Simulation summary

We ran HSE06 + spin-orbit coupling on n-type conduction in sulvanite-type Cu3NbS4 and found that its Seebeck coefficient at 300 K (doping 1e+18 per cm³) is -614 μV/K, its Seebeck coefficient at 300 K (doping 1e+19 per cm³) is -417 μV/K, its Seebeck coefficient at 300 K (doping 1e+20 per cm³) is -225 μV/K and its Seebeck coefficient at 300 K (doping 1e+21 per cm³) is -76 μV/K.